Computed values

Calculations on AgTa8 [I4/mmm] with r²SCAN+SOC yield an average DOS within approximately ±0.2 eV of the Fermi level of 0.828 states/eV per atom. Calculations on a (110) slab of Br6Cs2Tc [Fm-3m] (7.4 Å film) with HSE06 yield an average DOS within approximately ±0.2 eV of the Fermi level of 0.601 states/eV per atom. Calculations on the (001) surface of Rh5Ni4 [I4/mmm] (5.5 Å film) with r2SCAN yield an average DOS within approximately ±0.2 eV of the Fermi level of 1.353 states/eV per atom, a spin polarization near E_F of -58.48 % and a max. atomic spin moment m_s of 1.075 μ_B. Calculations on a (11-20) slab of AlPdSr2 [R3m] (4.4 Å film) with PBEsol (remark: doubtful) yield an average DOS within approximately ±0.2 eV of the Fermi level of 0.781 states/eV per atom. Calculations on a (100) slab of Si3TaTi2 [P2/m] (8.4 Å film) with r2SCAN yield an average DOS within approximately ±0.2 eV of the Fermi level of 0.686 states/eV per atom. Calculations on a (11-20) slab of Co3Cu3Ni [R3m] (4.9 Å film) with r2SCAN yield an average DOS within approximately ±0.2 eV of the Fermi level of 0.642 states/eV per atom and a max. atomic spin moment m_s of 2.123 μ_B. With r2SCAN, we obtain for the (11-20) surface of Pt2Sn3 [R-3c] (10.2 Å film) an average DOS within approximately ±0.2 eV of the Fermi level of 0.460 states/eV per atom. Calculations on a (101) slab of CuInSn [P42/mmc] (7.3 Å film) with r²SCAN+SOC yield an average DOS within approximately ±0.2 eV of the Fermi level of 0.375 states/eV per atom. Calculations on a (110) slab of FeInZr2 [P4/mmm] (4.4 Å film) with LDA (remark: doubtful) yield an average DOS within approximately ±0.2 eV of the Fermi level of 0.920 states/eV per atom and a max. atomic spin moment m_s of 0.000 μ_B. With HSE06, we obtain for the (101) surface of SrMnSb2 [P4/nmm] (12.2 Å film) (remark: not the ground state) an average DOS within approximately ±0.2 eV of the Fermi level of 0.164 states/eV per atom, a spin polarization near E_F of 65.67 % and a max. atomic spin moment m_s of 4.234 μ_B. With mBEEF, we obtain for the (110) surface of ScNiSn [F-43m] (10.8 Å film) an average DOS within approximately ±0.2 eV of the Fermi level of 0.669 states/eV per atom. With r2SCAN, we obtain for a (100) slab of Al4CuPt [C2/m] (6.7 Å film) an average DOS within approximately ±0.2 eV of the Fermi level of 0.547 states/eV per atom. With r²SCAN+rVV10, we obtain for the (001) surface of NbMoSi [Pnma] (16.1 Å film) an average DOS within approximately ±0.2 eV of the Fermi level of 0.739 states/eV per atom. Calculations on a (100) slab of AuPSr [I-4m2] (4.3 Å film) with r²SCAN+SOC (remark: doubtful) yield an average DOS within approximately ±0.2 eV of the Fermi level of 0.333 states/eV per atom. Calculations on a (001) slab of NTi3Zn2 [P4132] (10.1 Å film) with r2SCAN yield an average DOS within approximately ±0.2 eV of the Fermi level of 0.988 states/eV per atom. With PBEsol, we obtain for a (010) slab of Ti4W [P21/m] (6.9 Å film) an average DOS within approximately ±0.2 eV of the Fermi level of 1.645 states/eV per atom. With HLE17, we obtain for AlRu2Sc3 [P4/mmm] an average DOS within approximately ±0.2 eV of the Fermi level of 0.537 states/eV per atom. Calculations on the (100) surface of PtSnTe [Pca21] (13.0 Å film) with BEEF-vdW yield an average DOS within approximately ±0.2 eV of the Fermi level of 0.409 states/eV per atom. With r2SCAN, we obtain for BaNbRhAs2 [I-4m2] an average DOS within approximately ±0.2 eV of the Fermi level of 0.735 states/eV per atom. With PBEsol, we obtain for a (110) slab of Hf3PdRu2 [P4/mmm] (9.0 Å film) an average DOS within approximately ±0.2 eV of the Fermi level of 0.712 states/eV per atom. Calculations on Ir3Sc4 [R-3m] with r2SCAN yield an average DOS within approximately ±0.2 eV of the Fermi level of 0.587 states/eV per atom. With PBEsol, we obtain for As2W [Cmc21] an average DOS within approximately ±0.2 eV of the Fermi level of 0.212 states/eV per atom. Calculations on the (100) surface of Rh2PdSn [I4/mmm] (8.1 Å film) with mBEEF yield an average DOS within approximately ±0.2 eV of the Fermi level of 1.075 states/eV per atom. Calculations on a (110) slab of Al3RhRu3Ti [P4mm] (10.6 Å film) with HSE06 yield an average DOS within approximately ±0.2 eV of the Fermi level of 0.382 states/eV per atom. Calculations on a (110) slab of NiRu4Y5 [P4/mmm] (4.8 Å film) with r2SCAN (remark: doubtful) yield an average DOS within approximately ±0.2 eV of the Fermi level of 0.628 states/eV per atom. With HSE06, we obtain for a (110) film of RuIr8 (about 12 Å thick ({100} on the underlying cubic axes), with Co for the outermost Ir) an average DOS within approximately ±0.2 eV of the Fermi level of 0.511 states/eV per atom, a spin polarization near E_F of -10.18 % and a max. atomic spin moment m_s of 2.280 μ_B. With PBEsol, we obtain for the (11-20) surface of SrCuGe [P-6m2] (12.5 Å film) (remark: doubtful) an average DOS within approximately ±0.2 eV of the Fermi level of 0.532 states/eV per atom. Calculations on a (100) slab of CrB-type SiZr (9.3 Å film) with BLYP yield an average DOS within approximately ±0.2 eV of the Fermi level of 0.778 states/eV per atom. Calculations on a (11-20) film of MoRuGe (about 8 Å thick (on the ordered crystal's own axes), with Pd for the outermost Ru) with PBEsol yield an average DOS within approximately ±0.2 eV of the Fermi level of 0.805 states/eV per atom. With PBEsol, we obtain for a (110) film of Co4Cu (about 12 Å thick ({210} on the underlying cubic axes), with Pt for the outermost Co) an average DOS within approximately ±0.2 eV of the Fermi level of 1.075 states/eV per atom, a spin polarization near E_F of -69.11 % and a max. atomic spin moment m_s of 1.885 μ_B. With SOGGA, we obtain for a (10-10) slab of CaScSe2 [R-3m] (6.8 Å film) an average DOS within approximately ±0.2 eV of the Fermi level of 0.782 states/eV per atom. Calculations on the (11-20) surface of Mg2Ag3In [P-3m1] (7.0 Å film) with r²SCAN+D3(BJ)-ATM (remark: doubtful) yield an average DOS within approximately ±0.2 eV of the Fermi level of 0.411 states/eV per atom.